* Ca1 In4 Pb5 (space group Cmmm, orthorhombic): r2SCAN meta-GGA formation energy -0.14 eV per atom
* O9 Sr3 W2 (space group C2/c, monoclinic): r2SCAN meta-GGA formation energy -2.92 eV per atom